{"formula": "InSnCl3", "sg": "Pna21", "xc": "HSEsol", "calculated bandgap [eV]": 3.27}
{"formula": "BaPdCl6", "sg": "R-3m, rhombohedral", "xc": "DD-r2SCANH with spin-orbit coupling", "calculated bandgap [eV]": 2.00}
{"formula": "Na3RhH4", "sg": "I4/mmm", "xc": "hybrid DFT (HSE06)", "calculated bandgap [eV]": 1.51}
{"formula": "VTc3O8Cl4", "sg": "Pm, monoclinic", "xc": "r2SCAN+rVV10", "calculated bandgap [eV]": 0.00}
{"formula": "LiCd2Te2F13", "sg": "P1, triclinic", "xc": "DD-r2SCANH with spin-orbit coupling", "calculated bandgap [eV]": 8.54}
{"formula": "Al2SnTe4", "sg": "P4/nbm, tetragonal", "xc": "r2SCAN+rVV10", "calculated bandgap [eV]": 0.92}
{"formula": "ZnCrF5", "sg": "C2/c, monoclinic", "xc": "hybrid DFT (HSE06)", "calculated bandgap [eV]": 5.31}
{"formula": "FePtGe2", "sg": "C2/m, monoclinic", "xc": "DFT (r2SCAN)", "calculated bandgap [eV]": 0.00}